First-principles data

At the anisotropic Eliashberg theory in PBEsol level, ZrBeB (space group P-6m2) shows a superconducting temperature by anisotropic Eliashberg theory of 0.5 K.